Computed values

HSE06 ΔSCF on r2SCAN+rVV10 geometries run on am-Al2O3 with a surface F concentration of 7.2 at./nm², surface Al atom (bonded to F and 2 O, and to Cl of the adsorbate; 1.0 Å below the adsorbate-free surface's top heavy atom) beside intact adsorbed TaCl5, coverage 0.90 per nm² (remark: its lab check passed, but had no case like this; one small patch, and a learned potential made the glass; the surface is metastable, as it has a lower form; a bond of the surface opens) finished: aluminum 2p3/2 core-electron binding energy shift (ΔCEBE) from the same level in the substrate = -0.29 eV